Computed values

| Formula | Space group | Theory | Volume [Å³ per atom] |
|---|---|---|---|
| orthorhombic Sc₂Co₂Si | Immm, orthorhombic | DFT (PBEsol) | 15 |